DFT results

gallium phosphide (GaP), Zn_Ga–V_P center, charge +1, spin 1/2, about C3v symmetry, nucleus: P with 4 Ga at 2.32 to 2.39 Å, 2.32 Å from the atom with the most spin, mean of 3 alike
functional: DD-PBE0 on HSE06 geometries
remark: this charge is never the stable one; the isotropic part lacks core polarization
A_iso(³¹P): 6.78 MHz
b(³¹P) (A∥ = a + 2b): 7.80 MHz